First-principles data

crystal; space group; functional; ΔH_f [eV per atom]
Co4HfIn4Ni4Zr3; P-43m, cubic; SevenNet-l3i5 (machine-learned potential); -0.36